DFT results

[vdW-DF3-opt2] NbPd4 (I4/m), (100) face, 15.6 Å film: electronic density of states near the Fermi level (within about 0.2 eV) = 0.697 states/eV per atom